Compound & Symmetry & Case & Functional & Remark & E$_{surf}$ [J/m^2] \\
\hline
Tb$_{4}$Zr$_{2}$N$_{5}$ & P3m1 & (01$\bar{1}$4) facet & DFT (r2SCAN) & - & 1.19 \\
Ga$_{23}$Si$_{2}$As$_{12}$P$_{11}$ & P3m1 & (11$\bar{2}$0) facet & DFT (r2SCAN) & - & 0.79 \\
Sc$_{2}$Co$_{3}$Ga & R$\bar{3}$m & (01$\bar{1}$5) facet & DFT (r2SCAN) & - & 1.80 \\
LuZr2NiPt2Sn2Bi & C2221 & (311) surface, no spin & DFT (r2SCAN) & may be polar & 1.61 \\